First-principles data

* rhombohedral CaNaNbO₆Ti in R3: GGA-PBEsol E_f -2.89 eV per atom
* Fe6Ru7Ga in R-3: r²SCAN magnetization M 0.00 μB/atom
* SrLa3Si4 in Imm2: r2SCAN+rVV10 atomic volume 26.0 Å³ per atom
* ilmenite-type zinc metatitanate in R-3: HSE magnetization M 0.00 μB/atom